Calculated properties

When the band of the Hf-O stretch of OH bonded to Hf (mixed with the bend of OH bonded to Hf; the 2nd highest in wavenumber of 3 such; one mode per cell) at the reacting site after the step O-HfCl(OH)2* + H2O → O-Hf(OH)3* + HCl (earlier: HfCl4 binds at O-H and loses Cl as HCl, then H2O replaces the grafted group's Cl with OH, releasing HCl (twice)) on α-cristobalite SiO₂(101) surface with 4.9 single silanol groups per nm² (1.6 nm² cell) is calculated with rev-vdW-DF2 (remark: not checked against measurements; the product may have lower forms), the surface-normal component of the infrared intensity per cell is 0.5 km/mol.